DFT results

LAK on r²SCAN geometries run on a-InGaZnO4 at a low density of 4.75 g/cm³, Ga atom (bonded to 4 O; 3.38 Å from the defect) at interstitial H (charge -1; as a hydroxyl; nearest metals Zn at 2.5 Å, In at 2.9 Å, Ga at 3.3 Å, Ga at 3.4 Å and Zn at 3.6 Å) (remark: such values missed their lab check; a learned potential made the glass; it may ionize in a larger cell; metals trap two of the electrons, and in HSE06 such forms are almost never as stable as charge +1) finished: NQCC C_Q for Ga-71 = 11.6 MHz